{"compound": "Pd2PtTeS4Se", "space_group": "P1", "method": "PBEsol+DMFT", "maximum dynamically screened moment of a d shell in the paramagnetic state [Bohr magnetons]": 0.043, "max. d-shell μ_inst [Bohr magnetons]": 0.960, "quasi-particle mass in units of the bare band mass": 1.032}
{"compound": "Ca2Mg2AsSe2Cl", "space_group": "Imm2", "method": "PBE0", "highest zone-center phonon frequency of the computed cell [cm^-1]": 288.1, "ΔH_mix relative to Ca4AsSe2Cl (I4/mmm) and Mg4AsSe2Cl (I4/mmm) [meV atom⁻¹]": 34.93}
{"compound": "AuPt", "space_group": "Pmmn", "method": "LDA", "theoretical VBM–CBM gap [eV]": 0.0, "expt.": "Au0.5Pt0.5 (alloy): band gap = 0 eV (metallic, no gap)"}
{"compound": "CaZn3SeTe3", "space_group": "R3m", "system": "ε_biax = -0.8% in the (0001) plane", "method": "r2SCAN", "E_strain [meV atom⁻¹]": 1.026, "⟨σ_∥⟩ (tension positive) [GPa]": -0.690}
{"compound": "SrCaSn4Se6", "space_group": "C2/m", "method": "r2SCAN", "remark": "doubtful: the cells may differ in a second way, such as a distortion that only some of them made, so their differences needn't come from the stated change", "one-third of the trace of the high-frequency dielectric tensor": 14.60}
{"compound": "LuZrZn6", "space_group": "P-6m2", "method": "MACE-MPA-0 (machine-learned potential)", "remark": "without LO-TO splitting", "ω_max(Γ) [cm^-1]": 182}
{"compound": "CoAuIn", "space_group": "Imma", "method": "HSE06", "ΔE_f [eV per atom]": 0.3}
{"compound": "Ir2PdGa3", "space_group": "P4/mmm", "method": "PBEsol", "N(E) within ~0.2 eV of E_F [states/eV per atom]": 0.255, "G_Hill [GPa]": 61.40, "E_VRH [GPa]": 167.7, "elastic stiffness c11 [GPa]": 357.9, "elastic stiffness c12 [GPa]": 106.6, "elastic stiffness c13 [GPa]": 176.3}
{"compound": "ditantalum silicide (Ta2Si)", "space_group": "P-3m1", "system": "ε_biax = -3% in the (10-10) plane", "method": "r2SCAN", "lowest optical phonon frequency at Γ (imaginary shown as negative) [cm^-1]": 126.4}
{"compound": "MgAgCu2", "space_group": "P4/mmm", "method": "LDA", "lowest optical phonon frequency at Γ (imaginary shown as negative) [cm^-1]": 132.3}
{"compound": "Pd3Al", "space_group": "P63/mmc", "method": "PBEsol", "bulk elastic modulus [GPa]": 190}
{"compound": "CaPd2Ga3", "space_group": "P6/mmm", "method": "r2SCAN", "atomic volume [Å^3/atom]": 18}
{"compound": "Mg2In2BrCl5", "space_group": "I4/mmm", "method": "PBEsol", "m_h* (harmonic average over directions) [m0]": 0.706, "G_Hill [GPa]": 19.45, "E_VRH [GPa]": 49.52, "highest zone-center phonon frequency of the computed cell [cm^-1]": 306.1, "Poisson's ratio (Hill)": 0.273, "polycrystalline longitudinal sound velocity [km s⁻¹]": 4.155}
{"compound": "LaCuS2", "space_group": "P3m1", "system": "+0.75% [0001]/[1-100] shear strain", "method": "PBEsol", "lowest optical phonon frequency at Γ (imaginary shown as negative) [cm^-1]": 73.20}
{"compound": "cadmoselite (cadmium selenide)", "system": "+2% uniaxial strain parallel to [1-100]", "method": "M05-2X", "theoretical minimum vertical band gap [eV]": 3.788, "expt.": "unstrained CdSe (wurtzite, P63mc): band gap = 1.73 eV"}
{"compound": "MgMoF6", "space_group": "R-3", "method": "r2SCAN", "remark": "doubtful: it relaxed to a cell whose proportions differ from the given one's by over 8%", "largest single-site spin moment (m_max) [Bohr magnetons]": 1.287}
{"compound": "MgZnO2", "space_group": "P4/nmm", "system": "+1.5% uniaxial strain parallel to [100]", "method": "r2SCAN", "direction-averaged lattice contribution to the thermal conductivity at room temperature [W/m·K]": 13.78, "basal-plane (⊥ c) lattice thermal conductivity at room temperature [W/m·K]": 15.06, "lattice thermal conductivity in the c direction at room temperature [W/m·K]": 11.23, "orientation-averaged phonon thermal conductivity at room temperature for isotopically pure material [W/m·K]": 14.00}
{"compound": "MgCu2SnSSe3", "space_group": "Cm", "method": "MACE-MPA-0 (machine-learned potential)", "remark": "without LO-TO splitting", "ω_max(Γ) [cm^-1]": 293}
{"compound": "Mg2HfO4", "space_group": "C2/m", "system": "-1.5% biaxial strain in the (100) plane", "method": "r2SCAN50", "theoretical minimum vertical band gap [eV]": 8.857}
{"compound": "Al3NP2", "space_group": "Imm2", "method": "PBEsol+D3(BJ)", "lowest optical phonon frequency at Γ (imaginary shown as negative) [cm^-1]": 130.0}
{"compound": "SnGe6C", "space_group": "R3m", "method": "r2SCAN", "ΔE_f [eV per atom]": 0.3}
{"compound": "KMnTe2", "space_group": "I-4m2", "method": "PBEsol+SOC", "net magnetic moment μ [μB per atom]": 1.0}
{"compound": "RbIr2As2", "space_group": "I4/mmm", "method": "HSE06", "N(E) within ~0.4 eV of E_F [states/eV per atom]": 0.229}
{"compound": "Al2TaNbO8", "space_group": "Immm", "method": "MACE-MPA-0+D3(BJ) (machine-learned potential)", "atomic volume [Å^3/atom]": 10}